[revPBE] B2 NiAl, +1.5% biaxial strain in the (001) plane, other dimensions held: N(E) within ~0.2 eV of EF = 0.449 states/eV per atom, average Fermi velocity = 7.002 10⁵ m/s, elastic strain energy = 5.215 meV/atom, average in-plane stress (σxx + σyy)/2 (tensile > 0) = 4.523 GPa